First-principles data

1. Au1 Pd1 Zn1 [I4mm]: PET-OMAD-S (machine-learned potential) (remark: without LO-TO splitting) highest Γ-point phonon frequency 201 cm-1